RuAgAuO5 (Imm2) by r2SCAN+D3(BJ) -> energy of mixing from RuAg2O5 and RuAu2O5 in the I4mm structure -71.50 meV/atom